First-principles data

1. F2IKO2 (No. 29): DFT-r2SCAN largest component of the Pockels tensor 6.93 pm/V, (n³r)_max 29.7 pm/V, largest electro-optic n³r normalised to the permittivity along the field 5.38 pm/V